First-principles data

DD-PBE0 on HSE06 geometries run on diamond cubic Si (Fd-3m), Ti on Si's site, charge -1, spin 1/2, about D2d symmetry, nucleus: Si with 4 Si at 2.34 to 2.36 Å, 5.98 Å from the atom with the most spin, mean of 8 alike (remark: sensitive to the k-mesh) finished: Voronoi atomic spin population ρ = 0.004 electrons
DD-PBE0 on HSE06 geometries run on β-silicon nitride (P63/m, #176), nitrogen on the silicon site (NSi), q = 0, S = 1/2, approximately C1 symmetry finished: net spin magnetization summed over all N sites = 0.92 electrons, net spin magnetization summed over all Si sites = 0.08 electrons
harmonic transition-state theory on RPBE//rev-vdW-DF2 run on reaction Ni(dmap)2* → Ni(CH3N(CH3)CHCH(CH3)O)(dmap)* + H* on Ni/Si-terminated NiSi(111), dmap: 1-dimethylamino-2-propoxide (remark: the surface itself rearranges; DFT didn't follow the whole path) finished: log10 of the rate constant of the forward reaction in s⁻¹ at 200 °C = -7.7, log10 of the rate constant of the forward reaction in s⁻¹ at 300 °C = -4.1, log10 of the rate constant of the forward reaction in s⁻¹ at 400 °C = -1.6, log₁₀(k_−1/s⁻¹), reverse step, per site with θ = 1 for each reacting adsorbate, T = 300 °C = -21.2, log10 of the probability of reaction per surface impingement from the gas at 300 °C = -19.6
CCSD(T)//ωB97X-D3(BJ) run on CFI⁺ + CF2⁻ channel in the electron-impact ion-pair dissociation of gas-phase C2F3I, parent molecule: trifluoroiodoethylene (remark: not checked against measurements) finished: E_th (thermochemical, 0 K) = 12.83 eV
DFT (r2SCAN) run on amorphous Ga-Zn oxide (Ga:Zn = 1:2), O atom (bonded to 4 Zn at 1.95 to 1.99 Å), defect-free, quenched sample 2 (remark: such values missed their lab check; a learned potential made the glass) finished: C_Q(¹⁷O) = 1.69 MHz, asymmetry parameter of the nuclear quadrupole interaction = 0.83
LAK on r2SCAN geometries run on a-InGaZnO4 (cooling rate 3 K/ps), O atom (bonded to 1 In, 1 Ga and 1 Zn; 3.20 Å from the defect) at interstitial H (charge -1; as H on metal; nearest metals In at 1.7 Å, Zn at 2.5 Å, Ga at 2.7 Å, Ga at 2.7 Å and Ga at 3.6 Å) (remark: such values missed their lab check; a learned potential made the glass; usually not the lowest form at this charge; includes a lasting rearrangement of the glass) finished: C_Q(¹⁷O) = 2.94 MHz
HISS run on Ge_Ga with added H near the a-Al2O3/a-InGa3Zn2O8 interface, a-InGa3Zn2O8 side of interface 1, d = 2.1 Å (remark: one site in one model; a metastable level in HSE06; includes a wider rearrangement of the stack; the same calculation in HSE06 missed its lab check) finished: Fermi level above the amorphous InGa3Zn2O8 VBM at which charge states +1 and 0 have equal formation energy = 2.70 eV
HISS run on phosphorus on the indium site near the HfO2/InP(001) interface (In-terminated InP), 3.6 Å into the InP from interface 1, the upper cation-terminated (001) face of InP against HfO2, at a site bonded to 4 P (remark: one site in one model; includes a wider rearrangement of the stack; its depth differs with its charge; the same calculation in HSE06 missed its lab check) finished: ε(+2/0) − E_VBM, InP = 1.21 eV
ωB97M-V//r2SCAN+rVV10 run on SiMe3(OH) adsorbed on α-cristobalite SiO2(101) with 4.9 single silanols per nm², not dissociated, surface concentration 0.61E14 cm-2 (remark: the same calculation in r2SCAN+rVV10 missed its lab check) finished: adsorption energy E_ads (negative = exothermic) = -0.89 eV
PBE0-D3(BJ) run on gaseous [BeMe2]2 finished: minimum Be-C distance from the central atom to a ligand = 1.703 Å, longest Be–C distance from central atom to ligand = 1.834 Å, IAO atomic charge at the Be centre = 1.48 e, central-atom Be charge from Bader charge analysis = 1.68 e, separation of the two central atoms = 1.990 Å
harmonic transition-state theory on r2SCAN+rVV10//rev-vdW-DF2 run on SiHCH2CHCH2(ads) → CH2CHCH2(ads) + SiH(ads) on δ-Ni2Si(100) with Ni termination, axes b < a < c (remark: the same calculation in rev-vdW-DF2 missed its lab check on barriers) finished: log10 of the rate constant of the forward reaction in s⁻¹ at 200 °C = 6.3, log10 of the rate constant of the forward reaction in s⁻¹ at 300 °C = 7.5, log10 of the rate constant of the forward reaction in s⁻¹ at 400 °C = 8.3, log₁₀(k_−1/s⁻¹), reverse step, per site with θ = 1 for each reacting adsorbate, T = 300 °C = 6.6
r2SCAN+rVV10 run on isolated antimony atom on a free-standing hexagonal BN monolayer with a quadruple vacancy, formed by removing one N atom and the three atoms bonded to it, adsorption minimum, periodically repeated 68-atom sheet finished: highest occupied level relative to vacuum on the atom side = -5.80 eV, ε_LUMO relative to E_vac on the atom's side = -4.90 eV